Simulation summary

gahnite (zinc aluminate), +1.5% equibiaxial strain in (001) / revPBE / effective mass of electrons: 0.33 m_0
bayerite H3AlO3 (P21/c, No. 14), -3% biaxial strain parallel to (100), zero out-of-plane strain / PBE+D3(BJ) / effective mass of electrons: 0.44 m_0
ordered ZnS0.5Se0.5 (P3m1, No. 156), -3.6% biaxial strain parallel to (0001), zero out-of-plane strain / PBEsol / effective mass of electrons: 0.14 m_0
Cd6ZnSeTe6 (Cm) / PBEsol / effective mass of electrons: 0.05 m_0
KTlTeCl6 (P4/nmm, No. 129) / LDA / effective mass of electrons: 0.42 m_0
ordered In0.5Ga0.5AlO3 (R3, No. 146), under uniaxial strain of +3% in the [11-20] direction / LDA / effective mass of electrons: 0.30 m_0
CaPbCl4 (P4/nmm, No. 129) / rev-vdW-DF2 / effective mass of electrons: 0.62 m_0
Sr2TiPbO6 (Amm2, No. 38) / PBE (remark: doubtful) / effective mass of electrons: 0.81 m_0